Computed values

hybrid DFT (HSE06) predicts that monoclinic K<sub>3</sub>RbAg<sub>2</sub>Bi<sub>2</sub> in Pm, monoclinic has a mean distance from the K site to its 15 nearest neighbours of 4.026 Å.